Simulation summary

SiH/Rh(100) / rev-vdW-DF2 / shortest bond from adsorbate Si to surface Rh 2.39 Å / Si-H bond length within the adsorbate 1.50 Å